Simulation summary

| crystal | space group | case | functional | work function [eV] |
|---|---|---|---|---|
| Zr2N | P-3m1 | (10-10) surface plane, thickness t = 11.3 Å | r2SCAN | 3.17 |
| Ta2Mo9 | P-1 | (001) surface plane, thickness t = 13.6 Å | HISS+SOC | 3.78 |
| Hf2IrCo2 | P4/mbm | (101) surface plane, thickness t = 9.1 Å | PBEsol | 3.81 |
| SrLaSi4 | I-4m2 | (100) surface plane, thickness t = 4.4 Å | r2SCAN+SOC | 3.00 |
| Nb5Ga3 | I4/mcm | (101) surface plane, thickness t = 11.3 Å | PBEsol | 4.10 |
| LaNiBi | F-43m | (110) surface plane, thickness t = 7.0 Å | rMS-RPBEl | 3.24 |
| LaIrGe2 | Cmcm | (001) surface plane, thickness t = 8.7 Å | HSE06 | 4.09 |
| RuCoPbO6 | P312 | (11-20) surface plane, thickness t = 10.1 Å | PBEsol | 5.93 |
| Ti3Co2Cu | - | (110) film, about 8 Å thick, with Ir for the outermost Co | PBEsol | 4.19 |
| NbPd | - | thin (101)-oriented layer, slab thickness ca. 9 Å, Miller indices {111} referred to the underlying cubic lattice | PBEsol+SOC | 4.75 |
| SrPdNiGa5 | Imm2 | (010) surface, 10.7 Å film | HSE06 | 3.84 |
| SrPd2InSn | - | thin (100)-oriented layer, thickness t ≈ 9 Å (ordered-cell indices), Ge substitution at the outermost Sn sites | HSE06 | 3.65 |